Calculated properties

Calculations on tetragonal ordered AlP₀.₆As₀.₄ (I4̄m2, tetragonal) with TASK yield a hole mass (harmonic mean over directions) of 0.357 m_e.
With r2SCAN meta-GGA, we obtain for monoclinic LiLu₃Na₂S₆ (C2/m, monoclinic) a hole mass (harmonic mean over directions) of 0.534 m_e, a highest zone-centre vibration of the computed cell of 293.5 cm⁻¹ and an energy of mixing from LiLuS2 and NaLuS2 in the R-3m structure of 8.161 meV/atom.
With DFT-LDA, we obtain for monoclinic Ag₃In₂ScTe₆ (C2, monoclinic) a hole mass (harmonic mean over directions) of 0.317 m_e.
Calculations on rhombohedral BaLaNO (R3m, rhombohedral) with TM yield a hole mass (harmonic mean over directions) of 1.229 m_e.